Simulation summary

## SrCu2Al9 in I41/amd, (001) slab
DFT-r2SCAN results
γ_surf: 0.78 J m⁻²

## MgNiSi2 in P21/m, (20-1) surface, no spin
DFT-r2SCAN results
γ_surf: 1.20 J m⁻²

## DySe2 in P4/nmm, (001) slab
r²SCAN+rVV10 results
γ_surf: 0.69 J m⁻²

## TiNbOs in Cmcm, (130) surface
DFT-r2SCAN results
γ_surf: 3.03 J m⁻²